Task: estimate the optB88-vdW result for SnGeSSe [Pmmn].
Answer: lowest optical phonon at the zone centre (negative if imaginary) -81.09 cm⁻¹

Q: What does HSE12 give for C49 hafnium disilicide [Cmcm] (at 16 GPa) (remark: without LO-TO splitting)?
A: The top optical phonon is 506 cm-1.

Q: What does PBEsol give for GaPd2Cu [Fm-3m]?
A: The density of states within about 0.2 eV of the Fermi level is 0.433 states/eV per atom and the mean Fermi velocity is 7.000 10⁵ m/s.

Q: What does HSE06 give for InCu2SiS4 [I-42m]?
A: The calculated band gap is 0.0 eV.

Q: What does HSE06 give for hexagonal NaBrF2 [P6_3/mmc] (at 12 GPa) (remark: without LO-TO splitting)?
A: The top optical phonon is 606 cm-1.

Q: What does PBEsol+SOC give for tetragonal FeTaO4 (iron(III) tantalate) [I-4m2]?
A: The net moment is 0.0 μB/atom.

Task: estimate the r2SCAN result for cubic Ag5Ca [F-43m].
Answer: lowest optical phonon at the zone centre (negative if imaginary) 45.74 cm⁻¹

Q: What does PBEsol give for delafossite silver aluminate [R-3m] (remark: doubtful: it relaxed to a cell whose proportions differ from the given one's by over 8%)?
A: The shear modulus (Hill average) is 64.50 GPa, the Young's modulus (Hill average) is 171.9 GPa and the Poisson's ratio (Hill average) is 0.333.

Task: estimate the PET-OMat-S+D3(BJ) (machine-learned potential) result for orthorhombic VMgO3 [Cmcm] (remark: without LO-TO splitting).
Answer: top optical phonon 966 cm-1

Task: estimate the PET-OMAD-S (machine-learned potential) result for rhombohedral Bi6Ag3PtNi2 [R-3] (-0.5% biaxial strain in the (0001) plane).
Answer: energy relative to the unstrained cell 0.374 meV/atom and mean in-plane stress, positive in tension -0.535 GPa

Q: What does PBEsol give for orthorhombic AgPtCd2 [Pmmm]?
A: The density is 12.66 g/cm³, the mean distance to the nearest neighbour is 2.861 Å, the lattice constant a is 2.937 Å, the lattice constant b is 3.911 Å, the lattice constant c is 6.027 Å and the mean distance from the Cd site to its 14 nearest neighbours is 3.050 Å.

Task: estimate the PBEsol result for BSi2P [I-42d] (remark: doubtful: the gap is so narrow that the bands may be inverted).
Answer: mean electron mass 0.29 m_e

Task: estimate the HSE06 result for CaMgAgY [F-43m].
Answer: density of states within about 0.2 eV of the Fermi level 0.631 states/eV per atom and mean Fermi velocity 5.575 10⁵ m/s

Q: What does SevenNet-l3i5 (machine-learned potential) give for hexagonal Hf2GeN [P6_3/mmc] (-1.2% biaxial strain in the (0001) plane)?
A: The volume is 15 Å³/atom.

Task: estimate the PBEsol result for hexagonal Ga2PtRhTi2 [P-6m2].
Answer: phonon-limited resistivity at 300 K 27 μΩ cm

Task: estimate the r2SCAN result for cubic VW3 [Fm-3m].
Answer: density 16.43 g/cm³, mean distance to the nearest neighbour 2.704 Å, lattice constant a 6.244 Å and mean distance from the V site to its 8 nearest neighbours 2.704 Å

Q: What does HSE03 give for HfNbZnIn [P4mm]?
A: The elastic Debye temperature is 308.1 K.

Q: What does HSE06 give for tetragonal CuNa4KO2Se [P4/mmm]?
A: The volume is 21 Å³/atom.

Task: estimate the HSE06 result for tetragonal Al2TiSi [I-4m2] (remark: doubtful: it includes the strain energy of another functional's geometry).
Answer: energy of formation -0.4 eV/atom

Task: estimate the HSE06 result for Mn2As [P4/nmm] (remark: without LO-TO splitting).
Answer: top optical phonon 236 cm-1

Q: What does r2SCAN+SOC give for tetragonal AlIn2Hf [I-4m2]?
A: The density of states within about 0.2 eV of the Fermi level is 0.310 states/eV per atom and the mean Fermi velocity is 7.151 10⁵ m/s.

Q: What does HSE06 give for trigonal OsV2 [P-3m1]?
A: The density of states within about 0.2 eV of the Fermi level is 0.334 states/eV per atom, the shear modulus (Hill average) is 154.9 GPa, the Young's modulus (Hill average) is 396.0 GPa, the elastic constant C11 is 496.0 GPa, the elastic constant C12 is 181.3 GPa and the elastic constant C13 is 212.9 GPa.

Q: What does PBEsol give for LaPtO4 [P-1] (on the lattice of LaNiO4) (remark: without LO-TO splitting)?
A: The top optical phonon is 809 cm-1.

Task: estimate the r2SCAN result for Ag2CoSn [P63/mmc] (remark: doubtful).
Answer: lowest optical phonon at the zone centre (negative if imaginary) -80.85 cm⁻¹

Task: estimate the PBEsol result for BeZnSi2SbP3 [P1].
Answer: longitudinal speed of sound in a polycrystal 6.465 km/s, transverse speed of sound in a polycrystal 3.803 km/s and elastic Debye temperature 467.8 K

Q: What does HSE06 give for T′-phase lanthanum cuprate (+1% biaxial strain in the (001) plane)?
A: The density of states within about 0.2 eV of the Fermi level is 0.087 states/eV per atom.

Task: estimate the r2SCAN result for orthorhombic Cu2SiSe3 [Imm2].
Answer: longest distance from Si to its first shell of neighbours 2.427 Å

Task: estimate the HSE06 result for rhombohedral MgCa2N6C6O6 [R-3].
Answer: energy of formation -1.2 eV/atom

Task: estimate the AM05 result for ScGaN2 [R-3m].
Answer: calculated band gap 1.4 eV

Task: estimate the WC result for rhombohedral ordered Cd0.6Zn0.4S0.8Se0.2 [R3m] (remark: doubtful: it includes the strain energy of another functional's geometry).
Answer: energy of formation -0.6 eV/atom

Q: What does PBEsol give for tetragonal Co2MnMg [P4/mmm] (-0.75% biaxial strain in the (001) plane)?
A: The density of states within about 0.2 eV of the Fermi level is 0.751 states/eV per atom, the mean Fermi velocity is 2.134 10⁵ m/s, the spin polarisation near the Fermi level is 63.39 %, the largest spin moment on one atom is 1.942 μB, the energy relative to the unstrained cell is 0.954 meV/atom and the mean in-plane stress, positive in tension is -1.677 GPa.

Q: What does PET-OMAD-S (machine-learned potential) give for HfZr4Cu [P4/mmm]?
A: The bulk modulus is 94 GPa.